Calculated properties

We ran DFT-HSE06 on a (10-10) film of La2PdAl6 (about 10 Å thick (on the ordered crystal's own axes), with Ga for the outermost Al) and found that its density of electronic states g(E) within roughly 0.2 eV on either side of the Fermi level is 0.342 states/eV per atom.

When Co2PtAl4 (space group C2/m) is calculated with GAM (remark: doubtful: it includes the strain energy of another functional's geometry), the ΔE_mix vs. R-3m Pt3Al4 and R-3m Co3Al4 is -24.71 meV/atom.

We ran DFT-r2SCAN on orthorhombic ordered Zn0.25Cd0.75S0.25Se0.5Te0.25 (space group Amm2) and found that its transverse sound velocity vt of the polycrystalline aggregate is 1.788 km/s and its ΘD (elastic) is 197.7 K.

We ran DFT-HSE06 on Ge substituting for B (site 1 of 4) in InAlB4N6 (space group P3m1) (8.33% Ge) and found that its theoretical widest DOS gap near the Fermi level EF is 0.844 eV and its theoretical energy gap between occupied and unoccupied states is 0.000 eV.

When the (110) surface of ZrPd4Zn5 (space group P4/mmm) (4.3 Å film) is calculated with r2SCAN+SOC (remark: doubtful: it includes the strain energy of another functional's geometry), the surface energy σ is 1.38 J/m^2.

When neutral antisite Cu on the Ga sublattice (site 3 of 3) in tetragonal Ga4CuNi3Ca2 (space group P-4m2) (supercell of 30 atoms) is calculated with vdW-DF3-opt1, the density of electronic states g(E) within roughly 0.4 eV on either side of the Fermi level is 0.528 states/eV per atom.

When NaAcPb2S4 (space group I-4m2) is calculated with DFT-PBEsol, the average electron effective mass is 0.26 m₀.

When tetragonal Cu2NiSi(100) (space group I-4m2) (slab thickness = 9.0 Å) is calculated with r2SCAN+rVV10, the surface energy σ is 2.01 J/m^2.

When orthorhombic InTi5(010) (space group Amm2) (slab thickness = 4.4 Å) is calculated with DFT-HSE06, the theoretical band gap is 0.00 eV.

We ran DFT-r2SCAN on a neutral vacant Cu site in orthorhombic Cu2RbBr3 (space group Cmcm) (24-atom host supercell, chemical potentials taken from the elemental phases) and found that its formation energy is -0.03 eV.

We ran DFT-HSE06 on Rh substituting for Ir (next to 12 Ir) in tetragonal CuIr3 (space group P4/mmm) (8.33% Rh doping) and found that its density of electronic states g(E) within roughly 0.4 eV on either side of the Fermi level is 0.609 states/eV per atom.

We ran DFT-PBEsol on monoclinic PtSnV2S7Te (space group Cm) and found that its net magnetization is 0.06 μ_B/atom.

We ran PBEsol+D3(BJ) on trigonal AlGaNP(11-20) (space group P3m1) (slab thickness = 7.0 Å) and found that its theoretical Eg (direct) is 1.087 eV.

When orthorhombic NiPdCo3(010) (space group Cmcm) (slab thickness = 11.2 Å) is calculated with DFT-r2SCAN, the net magnetization is 1.33 μ_B/atom.

When cubic TlAuTi (space group F-43m) is calculated with DFT-r2SCAN, the speed of sound (longitudinal, polycrystalline) is 3.676 km/s, the transverse sound velocity vt of the polycrystalline aggregate is 1.727 km/s and the ΘD (elastic) is 208.5 K.

We ran DFT-r2SCAN on orthorhombic Al2Fe3B2 (space group Cmmm) and found that its atomic volume is 9.7 Å^3/atom.

We ran HISS on Fr3YLu2S6 (space group C2/m) and found that its theoretical band gap is 3.36 eV.

We ran DFT-r2SCAN on a neutral Sr vacancy in Ba2SrIn2As4 (space group P-1) (36-atom cell, from the pure elements) and found that its formation energy is 4.07 eV.

We ran PET-MAD-S 1.6 (machine-learned potential) on neutral antisite Y on the Pd sublattice (4-fold site) in tetragonal Ga4CuPd3Y2 (space group P-4m2) (30-atom host supercell, chemical potentials taken from the elemental phases) (remark: doubtful: it relaxed to a cell whose proportions differ from the given one's by over 8%) and found that its formation energy is 2.07 eV.

When In6TaVO8 (space group Pmm2) is calculated with MS1 (remark: doubtful: it includes the strain energy of another functional's geometry), the formation enthalpy is -1.54 eV per atom.

When Ru substituting for Co (site 1 of 4) in monoclinic Co4Si5 (space group P21/m) (substitution level 1/16) is calculated with DFT-r2SCAN, the unit-cell parameter a is 5.571 angstrom, the lattice parameter b is 3.379 angstrom, the c-axis length is 11.69 angstrom, the avg. dopant–NN distance (6 neighbors) is 2.369 angstrom and the atomic volume change ΔΩ/Ω0 is 1.448 %.

We ran DFT-r2SCAN on Zn substituting for Cu (next to 8 Al, 1 Cu and 5 Ir) in Ir2Ni3Cu3Al8 (space group P4mm) (1 in 6) and found that its unit-cell parameter a is 4.125 angstrom, its c-axis length is 12.00 angstrom, its avg. dopant–NN distance (14 neighbors) is 2.776 angstrom and its atomic volume change ΔΩ/Ω0 is 0.603 %.

We ran AM05 on Ge substituting for B (next to 1 F and 3 O) in trigonal BiB2O4F (space group P32) (substitution level 1/6) (remark: doubtful: it includes the strain energy of another functional's geometry) and found that its substitutional energy is 4.74 eV.

We ran MACE-MPA-0 (machine-learned potential) on a neutral Ga vacancy in Mg3Ga (space group Pmmn) (32-atom cell, Ga-rich) and found that its formation energy is 1.19 eV.